Computed values

Compound & Space group & Theory & Result \\
\hline
Ti2CuSb3 & P-4m2 & DFT-PBEsol & density ρ 7.59 g/cc; energy above the lowest-energy combination of other phases 70 meV atom⁻¹; electronic density of states at the Fermi level N(EF) 0.83 per eV per atom \\
LiFeP & P4/nmm & rev-vdW-DF2 & density ρ 3.97 g/cc; energy above the lowest-energy combination of other phases -35 meV atom⁻¹; electronic density of states at the Fermi level N(EF) 0.52 per eV per atom \\
HoScOs & P-62m & DFT-r2SCAN & density ρ 10.50 g/cc; energy above the lowest-energy combination of other phases 8 meV atom⁻¹; electronic density of states at the Fermi level N(EF) 0.22 per eV per atom \\
Cu5O2(AsO4)2 & P-1 & r2SCAN+U & density ρ 5.13 g/cc; energy above the lowest-energy combination of other phases 14 meV atom⁻¹ \\
monoclinic silver platinum oxide AgPtO2 & P2/m, monoclinic & DFT-r2SCAN & density ρ 10.24 g/cc; energy above the lowest-energy combination of other phases 23 meV atom⁻¹; atomization energy per atom 4.02 eV atom⁻¹ \\
Li2MgSnS4 & I-4 & DFT-r2SCAN & density ρ 2.66 g/cc; energy above the lowest-energy combination of other phases -10 meV atom⁻¹; atomization energy per atom 3.71 eV atom⁻¹ \\
rhombohedral scandium zirconium nitride Sc3Zr5N8 & R-3m, rhombohedral & DFT-r2SCAN & density ρ 6.19 g/cc; energy above the lowest-energy combination of other phases 7 meV atom⁻¹; atomization energy per atom 6.99 eV atom⁻¹; electronic density of states at the Fermi level N(EF) 0.24 per eV per atom \\
YRe2SiC & Pnma & DFT-PBEsol & density ρ 10.84 g/cc; energy above the lowest-energy combination of other phases -4 meV atom⁻¹; electronic density of states at the Fermi level N(EF) 0.36 per eV per atom \\